a-InGaZnO (In:Ga:Zn = 3:2:1) with one O atom replaced by Cl, site-averaged by HSE06 (relaxed in HSE06) (remark: a learned potential made the glass; not checked against measurements; some of its traps are shallow in r2SCAN, and may ionise in a larger cell) => transition level below conduction band (+1/-1) -0.89 eV
N on O's site in amorphous In-Ga-Zn oxide (In:Ga:Zn = 1:2:1), at an O site originally bonded to Ga at 1.95 Å, Ga at 1.98 Å, Zn at 2.03 Å, In at 2.16 Å by DD-PBE0 (remark: a learned potential made the glass; not checked against measurements, and a related check on crystals missed; one site in one model) => transition level below conduction band (+1/-1) 1.45 eV, transition level above valence band (+1/-1) 2.43 eV
fluorine-on-oxygen substitutional defect in InGaZnO₄ (amorphous, low density, 4.75 g/cm³), O site, first coordination shell in the undefected structure: 3 In at 2.11, 2.14, 2.26 Å by r2SCAN (remark: a learned potential made the glass; not checked against measurements; one site in one model) => transition level below conduction band (+1/-1) -0.40 eV
a-InGaZnO (In:Ga:Zn = 1:3:2) with one O atom replaced by F, O site with Ga–O = 1.87 Å and In–O = 2.07, 2.07 Å before defect formation by DD-PBE0 (remark: a learned potential made the glass; not checked against measurements; one site in one model; the ion has left its site, so it's more like an interstitial near a neutral vacancy) => transition level below conduction band (+1/-1) 0.18 eV
self-trapped holes (a peroxide at charge +2) in amorphous In-Ga oxide (In:Ga = 3:1), on atoms within a few Å of an O site at the top of the valence band, originally bonded to Ga at 1.82 Å, In at 2.06 Å, In at 2.10 Å by HISS (remark: a learned potential made the glass; not checked against measurements, and a related check on crystals missed; a single hole may be bound too weakly; one site in one model; includes a lasting rearrangement of the glass) => transition level below conduction band (+2/+1) 0.87 eV, transition level below conduction band (+1/0) 2.00 eV, transition level above valence band (+2/+1) 2.34 eV, transition level above valence band (+1/0) 1.21 eV
interstitial O in amorphous In-Ga-Zn oxide (In:Ga:Zn = 1:4:1), at a site where it rests at charge 0 as a peroxide ion, with O bonded to Ga at 2.06 Å, In at 2.26 Å, Zn at 2.29 Å, and O bonded to Ga at 1.97 Å, In at 2.17 Å by r2SCAN (remark: a learned potential made the glass; not checked against measurements, and a related check on crystals missed; the RPA puts such levels lower in energy; one site in one model) => transition level below conduction band (0/-2) 0.90 eV
vacant O site in amorphous In–Ga–Zn oxide (In:Ga:Zn = 1:1:2), model 3 (162 atoms/cell) by HSE06 (remark: a learned potential made the glass; not checked against measurements; the RPA puts such levels lower in energy) => transition level below conduction band (+2/0, between each charge's most stable site) -0.24 eV
interstitial O in amorphous In-Ga-Zn-O with an In:Ga:Zn atomic ratio of 4:2:3, at a site where it rests at charge 0 as a peroxide ion, with O bonded to Ga at 1.96 Å, Zn at 2.07 Å, and O bonded to Zn at 2.19 Å, In at 2.29 Å, In at 2.37 Å by HSE06 (relaxed in HSE06) (remark: a learned potential made the glass; not checked against measurements, and a related check on crystals missed; the RPA puts such levels lower in energy; one site in one model) => transition level below conduction band (0/-2) 0.46 eV